First-principles data

Formula & Symmetry & System & Method & Result \\
\hline
Na$_4$PNBr$_2$ & P3m1, no. 156 & with the lattice vectors of Na$_4$PNCl$_2$ & DFT-PBE & density of states within about 0.2 eV of the Fermi level 0.182 states/eV per atom \\
lanthanum lutetium oxide (LaLuO$_3$) & P3m1, no. 156 & -0.75% [11$\bar{2}$0] uniaxial strain & PET-OMat-S (machine-learned potential) & lowest optical phonon at the zone centre (negative if imaginary) 92.75 cm⁻¹ \\